Computed values

one Ru adatom at the A step of Pd(111), the step with a square microfacet / transition-state theory on PBEsol (remark: the same calculation in r2SCAN+rVV10 missed its lab check on barriers; the adatom is metastable, as it's lower once it enters or rearranges the surface; the prefactor is assumed, and may be tenfold off; only a scale, as the barrier is under 3 kT) / exchange rate per path for step descent at 25 °C 1.9e+12 s⁻¹ / exchange rate per path for step descent at 100 °C 2e+12 s⁻¹ / exchange rate per path for step descent at 250 °C 2.1e+12 s⁻¹ / exchange rate per path for step descent at 400 °C 2.2e+12 s⁻¹